Calculations on an In atom (neighbours O at 2.02, 2.05, 2.13 and 2.13 Å; nearest metal Zn at 3.04 Å; 2.29 Å from the defect) at an O vacancy (charge +2; the missing O was bonded to 1 In, 1 Ga and 2 Zn; nearest metals Zn at 2.0 Å, Ga at 2.1 Å, In at 2.3 Å, Zn at 2.8 Å and Zn at 3.0 Å) in amorphous multicomponent oxide with In, Ga and Zn cations in a mole ratio of 5:1:6 with HSE06 on r2SCAN geometries (remark: such values missed their lab check, which had only other elements; a learned potential made the glass) yield a C_Q (e²qQ/h) of ¹¹⁵In of 626 MHz and a quadrupolar asymmetry parameter η_Q of 0.32.

With r2SCAN+rVV10, we obtain for the reaction Hf* + 4 Cl* + 3 HBr(g) → Hf vacancy + HfClBr3(g) + 3 HCl(g) at a top Hf atom (originally bonded to 4 O and 3 Cl) on Cl-terminated m-HfO2(-111) (9.2 Cl nm⁻²) (1.31 nm² supercell) (remark: this method missed its lab check on which materials etch; includes the strain of a crowded layer; may include a rearrangement of the surface) a ΔE_rxn per atom removed (overall reaction) of 1.51 eV.